First-principles data

| Compound | Symmetry | Case | Functional | Result | observed |
|---|---|---|---|---|---|
| CaAg<sub>2</sub>As<sub>2</sub> | I4/mmm | - | DFT-r2SCAN | cell parameter a 4.217 Å; length of lattice vector c 11.89 Å; calculated density 6.369 g/cm^3; mean nearest-neighbour distance 2.749 Å | - |
| ZrTiTa<sub>4</sub>Mo<sub>6</sub> | C2/m | at 5 GPa | DFT-r2SCAN | cell parameter a 9.034 Å; cell length b 6.389 Å; length of lattice vector c 7.180 Å; calculated density 12.15 g/cm^3; mean nearest-neighbour distance 2.755 Å; shortest Ta–neighbor distance in the first coordination shell 2.749 Å | - |
| Sn<sub>3</sub>CdSSe<sub>3</sub> | R3m | - | DFT-PBEsol | cell parameter a 4.131 Å; length of lattice vector c 40.07 Å; calculated density 6.203 g/cm^3; mean nearest-neighbour distance 2.883 Å | - |
| aluminium nitride | R3m | at 7.5 GPa | DFT-r2SCAN | cell parameter a 3.060 Å; length of lattice vector c 37.22 Å; calculated density 3.381 g/cm^3; mean nearest-neighbour distance 1.868 Å; shortest N–neighbor distance in the first coordination shell 1.866 Å; maximum distance from N to its first-shell neighbors 1.877 Å | AlN (wurtzite, P63mc) at ambient pressure: density = 3.3 g/cm³ (298 K) |
| CaAlSi | Cmcm | - | DFT-r2SCAN | cell parameter a 3.886 Å; cell length b 11.04 Å; length of lattice vector c 5.816 Å; calculated density 2.533 g/cm^3; mean nearest-neighbour distance 2.762 Å | - |
| HfCoNiSi<sub>3</sub> | R3m | at 8 GPa | DFT-r2SCAN | cell parameter a 3.808 Å; length of lattice vector c 19.80 Å; calculated density 7.617 g/cm^3; mean nearest-neighbour distance 2.312 Å; shortest Co–neighbor distance in the first coordination shell 2.293 Å; maximum distance from Co to its first-shell neighbors 2.512 Å | - |
| WMo<sub>4</sub> | C2/m | - | DFT-r2SCAN | cell parameter a 13.01 Å; cell length b 4.457 Å; length of lattice vector c 2.734 Å; calculated density 12.01 g/cm^3; mean nearest-neighbour distance 2.730 Å; lattice parameter β (conventional cell) 98.03 ° | - |
| PtSBr<sub>2</sub> | P2<sub>1</sub>/m | (100)-plane biaxial strain: +1% | r²SCAN+rVV10 | cell parameter a 7.503 Å; cell length b 3.528 Å; length of lattice vector c 7.697 Å; calculated density 6.430 g/cm^3; mean nearest-neighbour distance 2.340 Å; shortest Pt–neighbor distance in the first coordination shell 2.299 Å | - |